{"compound": "fluorinated α-Al2O3(0001), with 15.3 F per nm²", "system": "ligand transfer F* + GeCl4 → Cl* + GeFCl3, which hands Cl to a top Al atom (originally bonded to 3 O and 3 F), 1.37 nm² cell", "method": "r2SCAN+rVV10", "r(Cl-Al) at the TS, bond formed [Å]": 2.21, "r(Ge-F) at the TS, bond formed [Å]": 1.94, "interatomic Ge-Cl distance in the activated complex (bond cleaved by the reaction) [Å]": 2.60, "interatomic F-Al distance in the activated complex (bond cleaved by the reaction) [Å]": 1.86, "minimum possible magnitude of the TS imaginary frequency [cm^-1]": 94}
{"compound": "amorphous AlOF (a-AlOF)", "system": "ligand transfer F* + SiCl4 → Cl* + SiFCl3, which hands Cl to a top Al atom (originally bonded to 4 F and 2 O), A = 1.39 nm² per surface cell", "method": "r2SCAN+rVV10", "remark": "one site of one small amorphous model; the starting site has a lower form", "r(Cl-Al) at the TS, bond formed [Å]": 2.42, "r(Si-F) at the TS, bond formed [Å]": 1.79, "interatomic Si-Cl distance in the activated complex (bond cleaved by the reaction) [Å]": 2.34, "interatomic F-Al distance in the activated complex (bond cleaved by the reaction) [Å]": 3.15, "minimum possible magnitude of the TS imaginary frequency [cm^-1]": 51}